gas-phase dissociation Co(MeCp)H⁺ (rearranged) → Co(MeCp) + H⁺; ωB97M-V//ωB97X-D3(BJ) (remark: not checked against measurements); dissociation energy at 0 K: 9.22 eV